With DFT (r2SCAN), we obtain for In3La2Mg6 (space group P-62m) an atomic volume of 26.9 A^3/atom. With DFT (r2SCAN), we obtain for Cd2Ge7O16 (space group P-4b2) a V_zz at the Cd nucleus of -9.87 ×10²¹ V/m² and a η_Q(Cd) of 0.30. With DFT (r2SCAN), we obtain for PdPtRhTi (space group Pmmm) an elastic constant C11 of 346 GPa, an elastic constant C12 of 180 GPa, an elastic constant C13 of 184 GPa, an elastic constant C22 of 345 GPa, an elastic constant C23 of 185 GPa and an elastic constant C33 of 346 GPa. With DFT (r2SCAN), we obtain for GaPt5Si (space group P4/mmm) a resistivity × MFP, worst axis of 14.5 ×10⁻¹⁶ Ω m².